ferroelectric orthorhombic HfO2, O–O complex (O_i–O_i), charge -1, spin 1/2, about C1 symmetry, nucleus: O with 1 O at 2.01 Å and 3 Hf at 2.05 to 2.29 Å, part of the defect, 2.01 Å from the atom with the most spin
functional: HSE
remark: this charge is never the stable one; the electron may be partly the host's own
principal component of A(¹⁷O) with the smallest absolute value: -25.8 MHz
oxygen-17 hyperfine interaction tensor eigenvalue with the middle absolute value: -26.3 MHz
¹⁷O A-tensor eigenvalue of largest magnitude: -210 MHz
core contribution to the ¹⁷O Fermi contact term: 52.1 MHz